First-principles data

crystal	space group	method	result	lab value
triclinic Na$_2$Ni(C$_3$H$_2$O$_3$N$_3$)$_4$·6H$_2$O	No. 2	r2SCAN+rVV10	density 2.07 g/cm³; energy above competing phases 21 meV/atom; cohesive energy 4.80 eV/atom	-
triclinic Y$_{17}$CoZr$_6$O$_{36}$	No. 1	r2SCAN meta-GGA	density 5.19 g/cm³; energy above competing phases 125 meV/atom; cohesive energy 7.15 eV/atom	-
orthorhombic CaRhIn	No. 62	r2SCAN meta-GGA	density 6.55 g/cm³; energy above competing phases -13 meV/atom; cohesive energy 3.92 eV/atom; states at Fermi level 0.51 per eV per atom	-
TlPb4Se5	I4/mmm	r2SCAN+rVV10	density 8.30 g/cm³; energy above competing phases 14 meV/atom; cohesive energy 3.42 eV/atom; states at Fermi level 0.17 per eV per atom	-
Mo3FeB3	Cmcm	r2SCAN meta-GGA	density 8.64 g/cm³; energy above competing phases 29 meV/atom; cohesive energy 6.18 eV/atom; states at Fermi level 0.41 per eV per atom	-
cubic ordered Hf$_{0.125}$Ti$_{0.875}$N	No. 225	r2SCAN meta-GGA	density 6.64 g/cm³; energy above competing phases 20 meV/atom; cohesive energy 6.76 eV/atom; states at Fermi level 0.43 per eV per atom	-
α-Zn$_2$V$_2$O$_7$	-	r2SCAN meta-GGA	density 3.95 g/cm³; energy above competing phases -20 meV/atom; cohesive energy 5.17 eV/atom	-
cubic ordered In$_{0.75}$Ga$_{0.25}$P	No. 215	r2SCAN meta-GGA	density 4.60 g/cm³; energy above competing phases 17 meV/atom; cohesive energy 3.35 eV/atom	-
tetragonal Dy$_4$Cu$_3$Sb$_8$	No. 121	r2SCAN meta-GGA	density 8.43 g/cm³; energy above competing phases 3 meV/atom; states at Fermi level 0.27 per eV per atom	-
triclinic BiZrO$_4$	No. 2	r2SCAN meta-GGA	density 7.60 g/cm³; energy above competing phases 44 meV/atom; cohesive energy 5.60 eV/atom	-
L12 Zr$_3$In	-	r2SCAN meta-GGA	density 7.24 g/cm³; energy above competing phases -42 meV/atom; cohesive energy 5.16 eV/atom; states at Fermi level 0.70 per eV per atom	-
orthorhombic Rh$_3$SbTe	No. 26	r2SCAN+rVV10	density 9.67 g/cm³; energy above competing phases 53 meV/atom; cohesive energy 4.89 eV/atom; states at Fermi level 0.49 per eV per atom	-
monoclinic LiLaSe2	P21/c	r2SCAN meta-GGA	density 5.14 g/cm³; energy above competing phases 1 meV/atom; cohesive energy 4.64 eV/atom	-
tetragonal AuIn$_{15}$Ga$_{16}$Sb$_{32}$	No. 119	r2SCAN+rVV10	density 5.75 g/cm³; energy above competing phases 32 meV/atom; cohesive energy 3.00 eV/atom; states at Fermi level 0.18 per eV per atom	-
tetragonal CuGaSiSe$_4$	No. 82	r2SCAN+rVV10	density 4.97 g/cm³; energy above competing phases 0 meV/atom; cohesive energy 3.78 eV/atom	CuGaSiSe4 (tetragonal): density 4.71 g/cm³ (calculated from X-ray cell)
trigonal ZrTeS	No. 156	r2SCAN+rVV10	density 5.15 g/cm³; energy above competing phases 7 meV/atom; cohesive energy 5.27 eV/atom	-